First-principles data

Compound, Space group, Case, Functional, Remark, Result
reaction SiHBrI(g) + e⁻ → SiBrI⁻(g) + H(g), -, -, PBE0-D3(BJ)//ωB97X-D3(BJ), not checked against measurements, thermochemical threshold Eth(0 K) 0.40 eV
gas-phase reaction HfCl3(NEtMe) → HfHCl3 + MeN=CHMe, -, -, PBE0-D3(BJ), -, imaginary frequency of the transition state (absolute value) 235 cm^-1; length of the C-H bond being cleaved at the first-order saddle point 2.025 angstrom; length of the Hf-N bond being cleaved at the first-order saddle point 2.299 angstrom; length of the incipient Hf-H bond at the first-order saddle point 1.872 angstrom
amorphous indium gallium oxide with an atomic In:Ga ratio of 1:1, -, "O atom (bonded to 2 In and 2 Ga; 3.21 Å from the defect) at an O vacancy (charge 0; the missing O was bonded to 3 In and 1 Ga; nearest metals Ga at 1.8 Å, In at 1.8 Å, In at 2.2 Å, In at 2.5 Å and Ga at 3.3 Å)", LAK on r2SCAN geometries, such values missed their lab check; a learned potential made the glass, nuclear quadrupole coupling constant C_Q of ¹⁷O -1.95 MHz
otherwise H-terminated Si(110), -, "band of the Si-H stretch of SiH3 bonded to Ge (2 modes per cell) at the reacting site after the step Si2H6(g) → SiH3* + SiH3* (at two bonded surface atoms (bare Ge and bare Ge)), 1.3 nm² cell", r2SCAN+rVV10, the product may have lower forms, intensity-weighted centroid of the harmonic frequencies 2245 cm^-1; anharmonic wavenumber ν̃_anh (Morse approximation) 2169 cm^-1; harmonic frequency with H replaced by D 1619 cm^-1
amorphous indium zinc oxide with an atomic In:Zn ratio of 1:3, -, "Zn atom (bonded to 4 O and 1 H; to 4 O without the defect; 1.83 Å from the defect) at interstitial H (charge -1; as H on metal; nearest metals Zn at 1.6 Å, Zn at 1.8 Å, Zn at 1.8 Å, Zn at 2.5 Å and Zn at 3.3 Å)", r2SCAN, such values missed their lab check; a learned potential made the glass; usually not the lowest form at this charge, ⁶⁷Zn quadrupole coupling C_Q (eQV_zz/h) 10.3 MHz; ηQ 0.67
"Cu ad-cluster of 2 atoms on a freestanding MoS2 sheet one layer thick, lacking one in 16 of its top S atoms", -, "lowest form found, unreacted with the surface", HSE06+D3(BJ)//r2SCAN+rVV10, the same calculation in r2SCAN+rVV10 missed its lab check; a much lower form may have been missed, binding energy per atom relative to free atoms (positive = bound) 2.78 eV
one F atom on free-standing pristine monolayer 1H-WS2, -, where it lands, r2SCAN+rVV10, -, distance from the midplane of the sheet 3.28 angstrom; F Bader charge -0.53 e; magnetic moment in the PAW sphere of F 0.29 μB; shortest distance between the guest F and the S atoms of the sheet 1.88 angstrom; maximum displacement magnitude u_max among sheet atoms 0.04 angstrom; total spin magnetic moment 1 μ_B
bixbyite In2O3, Ia-3, "C on O's site next to a vacancy of O, charge +1, spin 1/2, about C1 symmetry, nucleus: In with 4 O at 2.06 to 2.30 Å and 1 C at 2.12 Å, 2.12 Å from the atom with the most spin", PBEsol on HSE06 geometries, this charge is never the stable one; the isotropic part lacks core polarization, A_iso(¹¹⁵In) -260 MHz; b(¹¹⁵In) (A∥ = a + 2b) 3.47 MHz
amorphous InGaZnO4, -, "O atom (bonded to 1 Ga and 2 Zn; 3.71 Å from the defect) at an O vacancy holding one H (charge -1; as H on metal; the missing O was bonded to 2 Ga and 1 Zn; nearest metals Ga at 1.6 Å, Zn at 1.6 Å, Ga at 1.9 Å, Zn at 3.6 Å and Ga at 3.8 Å)", LAK on r2SCAN geometries, "such values missed their lab check; a learned potential made the glass; metals trap two of the electrons, and in HSE06 such forms are almost never as stable as charge +1; includes a lasting rearrangement of the glass", nuclear quadrupole coupling constant C_Q of ¹⁷O 5.76 MHz
amorphous Ta2O5 with 4.7 OH/nm², -, "reaction [C4H9S]* + Ru(tmm)(CO)3 → [C4H9S]Ru(tmm)(CO)2* + CO (Ru(tmm)(CO)3 = tricarbonyl(trimethylenemethane)ruthenium) at a full inhibitor layer of butanethiol (bound by BuSH + OH* → C4H9S* + H2O; 3.1 per nm²), less one molecule per cell,, 1.27 nm² cell", HSE06-D3(BJ)//r2SCAN+rVV10, not checked against measurements; an unconfirmed saddle; one patch of a glass that a learned potential made; the slab has a lower form, "TS energy relative to separated reactants 1.10 eV; ETS − EIS, with the adsorbed state as initial state (IS) 2.19 eV"
Al, "Fm-3m, cubic", "exchange of a solute Ta atom with a neighboring Al vacancy, 2.83 Å jump with fractional vector 0, 0.5, 0.5", r2SCAN, not checked against measurements, migration energy Em 1.85 eV
Ru2Si, "Pnma, orthorhombic", "r2SCAN structure, axes b < a < c", PBEsol + Boltzmann transport with a constant relaxation time, the same calculation in r2SCAN missed its lab check on Hall coefficients for a constant mean free path; a component's sign depends on the scattering that is assumed, "weak-field ordinary Hall coefficient at 295 K with the magnetic field along the a axis 3.30 ×10⁻¹⁰ m³/C; low-field Hall coefficient R0 for H ∥ b at T = 295 K 1.18 ×10⁻¹⁰ m³/C; initial slope dρ_H/dB of the ordinary Hall resistivity at 295 K for B ∥ c (negative if electron-like) 0.526 ×10⁻¹⁰ m³/C; ordinary RH at 295 K (low-field limit, directional average, negative if electron-like) 1.67 ×10⁻¹⁰ m³/C"
"Ca/V co-doped zinc-blende AlN (16.7% Ca and 8.33% V, as fractions of cation sites)", -, "stress-free, one quasi-random Al36Ca8V4N48 cell", LDA, not checked against measurements, a-axis length 4.478 angstrom
chemically disordered fcc Ir0.75Pt0.25, -, -, r2SCAN, -, cell parameter a 3.869 angstrom; ⟨d(Ir-Ir)⟩ 2.724 angstrom; average Ir-Pt bond length 2.749 angstrom; ⟨d(Pt-Pt)⟩ 2.767 angstrom
gaseous LaH2(NH2), -, name: amidodihydridolanthanum, PBE0-D3(BJ)//ωB97X-D3(BJ), not checked against measurements, VIE 8.31 eV; adiabatic IE with rearrangement upon ionization 6.33 eV; vertical electron affinity 0.54 eV; adiabatic electron affinity 0.62 eV; first VDE of the corresponding monoanion 0.72 eV
polar Pca2₁ phase of ZrO2 with 6.25 cat.% Ga and compensating vacancies on 1.56% of O sites, -, "(001) film at +3% biaxial strain, one quasi-random Zr30Ga2O63 cell, single domain, axis 1 the long one and 3 along the polarization as counted from fluorite", PBEsol, not checked against measurements; the polar phase is strongly distorted, "d33,f (clamped film, out-of-plane) -6.84 pm/V"